Calculated properties

LC-ωPBE-D3(BJ)/SMD//B3LYP-D4 run on the aqueous oxidation of the Si-H bond of Si(OH)F2-H by H2O2, 3 further explicit waters, etchant at 1 mol/L, multistep oxidation (remark: this method missed its lab check) finished: activation free energy at 25 °C (largest rise from the reactants or any earlier minimum) = 114.0 kJ mol⁻¹, log10(k_Eyring/s⁻¹) per bond at 25 °C with 1 mol/L etchant = -7.2
ωB97M-V/C-PCM//B3LYP-D4 run on Si-N bond breaking by HF(aq) plus H3O⁺(aq) in SiCN modeled as a Si(CH3)3-NHSiH3 cluster, reactants plus 3 explicit H2O, preformed etchant complex conc. 1 M, direct non-adduct route (remark: this method missed its lab check; ωB97M-V's Si-N barriers are far below those from measured etch rates) finished: activation free energy at 25 °C (largest rise from the reactants or any earlier minimum) = 37.4 kJ mol⁻¹, log10 of the Eyring rate constant per bond (s⁻¹) at 25 °C and 1 M preassociated etchant = 6.2
LC-ωPBE-D3(BJ)/SMD//B3LYP-D4 run on hydrolysis of the Si–C bond in Si(OH)3-CH2CH2SiH3 (a cluster model of SiC or SiCO) by water in aqueous solution, 3 further explicit waters, in pure water, an alternative to the lowest path found, dissociative path (remark: this method missed its lab check) finished: activation free energy at 25 °C (largest rise from the reactants or any earlier minimum) = 208.2 kJ mol⁻¹
r2SCAN-D4/SMD//B3LYP-D4 run on aqueous Y-O scission with HF2⁻ as the etching species (YF2(H2O)-OY(OH)2(H2O) cluster for Y2O3), 3 additional explicit water molecules, 1 M etchant, alternative to the lowest pathway found, incoming group binds to the metal first (remark: this method missed its lab check; the metal has fewer neighbors than in many solids, so may react far more easily than its film; the metal may hold too few waters; ωB97M-V's barriers on metals are below measured ones; forms with a further bridge, which can be much lower, were left out) finished: activation free energy at 25 °C (largest rise from the reactants or any earlier minimum) = 39.8 kJ mol⁻¹
ωB97M-V/C-PCM//B3LYP-D4 run on cleavage of the Si–F bond by water, assisted by HF, in the Si(SiH3)3–F cluster model of halogen-etched silicon in aqueous solution, 3 additional explicit H₂O, etchant at 1 mol L⁻¹, alternative pathway (direct, no adduct) rather than the lowest found (remark: this method missed its lab check) finished: activation free energy at 25 °C (largest rise from the reactants or any earlier minimum) = 90.6 kJ mol⁻¹
r2SCAN-D4/SMD//B3LYP-D4 run on H2O2-induced oxidation in water of the Si–Sn linkage in a SiH3–SnH3 cluster representing SiGeSn, extra explicit H2O: 3, etchant: 1 mol/L, path: alternative to lowest found, mechanism: multistep oxidation (remark: this method missed its lab check) finished: activation free energy at 25 °C (largest rise from the reactants or any earlier minimum) = 91.8 kJ mol⁻¹
PBE0-D3(BJ)/SMD//B3LYP-D4 run on Si–H bond rupture in aqueous medium with F⁻ as the etching species (SiGe represented by the cluster Si(GeH3)(SiH3)(OH)–H), plus 3 explicit H2O, etchant conc. 1 M, proceeding associatively on a path other than the lowest found (remark: this method missed its lab check) finished: activation free energy at 25 °C (largest rise from the reactants or any earlier minimum) = 79.1 kJ mol⁻¹
ωB97M-V/C-PCM//B3LYP-D4 run on HF-induced splitting of Si(OSiH3)(OH)2-OSiH3 (SiO2 model cluster) at its Si–O bond under aqueous conditions, no further explicit waters, etchant at 1 mol/L, an alternative to the lowest path found, associative path (remark: this method missed its lab check) finished: activation free energy at 25 °C (largest rise from the reactants or any earlier minimum) = 104.7 kJ mol⁻¹
ωB97M-V/C-PCM//B3LYP-D4 run on the aqueous cleavage of the Si-O bond of Si(OH)F2-OSiH3 (a cluster model of SiO2) by OH⁻, 3 further explicit waters, etchant at 1 mol/L, an alternative to the lowest path found, associative path (remark: this method missed its lab check) finished: activation free energy at 25 °C (largest rise from the reactants or any earlier minimum) = 56.4 kJ mol⁻¹
r2SCAN-D4/SMD//B3LYP-D4 run on hydrolytic Si–N scission by liquid H2O in a Si(NH2)(OH)2-NH2 cluster representing silicon nitride, 3 additional explicit water molecules, pure water, associative pathway, not the lowest one found (remark: this method missed its lab check; ωB97M-V's Si-N barriers are far below those from measured etch rates) finished: activation free energy at 25 °C (largest rise from the reactants or any earlier minimum) = 41.2 kJ mol⁻¹
ωB97M-V/SMD//B3LYP-D4 run on the aqueous cleavage of the Zr-N bond of ZrF3-NHZr(OH)3 (a cluster model of the oxidised surface of a nitride of Zr) by acid hydrolysis with H3O⁺, 3 further explicit waters, etchant at 1 mol/L, hydrolysis (remark: this method missed its lab check; the metal has fewer neighbors than in many solids, so may react far more easily than its film; the metal may hold too few waters; ωB97M-V's barriers on metals are below measured ones; forms with a further bridge, which can be much lower, were left out) finished: activation free energy at 25 °C (largest rise from the reactants or any earlier minimum) = 52.1 kJ mol⁻¹, log10(k_Eyring/s⁻¹) per bond at 25 °C with 1 mol/L etchant = 3.7
ωB97M-V/SMD//B3LYP-D4 run on the aqueous cleavage of the Si-O bond of Si(OH)3-OCH3 (a cluster model of deposited SiO2) by HF2⁻, 3 further explicit waters, etchant at 1 mol/L, associative path (remark: this method missed its lab check) finished: activation free energy at 25 °C (largest rise from the reactants or any earlier minimum) = 54.4 kJ mol⁻¹, log10(k_Eyring/s⁻¹) per bond at 25 °C with 1 mol/L etchant = 3.3, log_10 of the per-bond second-order Eyring rate constant (M⁻¹ s⁻¹) at 25 °C in the dilute limit = 3.3
r2SCAN-D4/SMD//B3LYP-D4 run on aqueous oxidation of the Ge-Ge bond of Ge(GeH3)(SiH3)(OH)-GeH3 (a cluster model of SiGe) by HO2⁻, single-step oxidation in 1 M etchant, 3 extra water molecules treated explicitly (remark: this method missed its lab check; ωB97M-V's barriers for Ge and SiGe are far above those from measured etch rates) finished: activation free energy at 25 °C (largest rise from the reactants or any earlier minimum) = 38.6 kJ mol⁻¹, log10(k_Eyring/s⁻¹) per bond at 25 °C with 1 mol/L etchant = 6.0
ωB97M-V/SMD//B3LYP-D4 run on aqueous cleavage of the Si-Si bond of SiH3-SiH3 (a cluster model of silicon) by HF with H3O⁺, reactants plus 3 explicit H2O, preformed etchant complex conc. 1 M, direct non-adduct route (remark: this method missed its lab check) finished: activation free energy at 25 °C (largest rise from the reactants or any earlier minimum) = 134.5 kJ mol⁻¹, log10 of the Eyring rate constant per bond (s⁻¹) at 25 °C and 1 M preassociated etchant = -10.8
ωB97M-V/SMD//B3LYP-D4 run on aqueous Ge-Si scission with HF2⁻ as the etching species (Ge(SiH3)F2-SiH3 cluster for SiGe), plus 3 explicit H2O, etchant conc. 1 M, proceeding associatively on a path other than the lowest found (remark: this method missed its lab check; ωB97M-V's barriers for Ge and SiGe are far above those from measured etch rates) finished: activation free energy at 25 °C (largest rise from the reactants or any earlier minimum) = 144.6 kJ mol⁻¹
LC-ωPBE-D3(BJ)/SMD//B3LYP-D4 run on aqueous cleavage of the Si-O bond of Si(CH3)(OH)2-OSiH3 (a cluster model of a low-k organosilicate) by water (helped by NH4⁺), 3 extra explicit H2O, [etchant] = 1 M, associative pathway (remark: this method missed its lab check) finished: activation free energy at 25 °C (largest rise from the reactants or any earlier minimum) = 110.3 kJ mol⁻¹, log10(k_Eyring/s⁻¹) per bond at 25 °C with 1 mol/L etchant = -6.5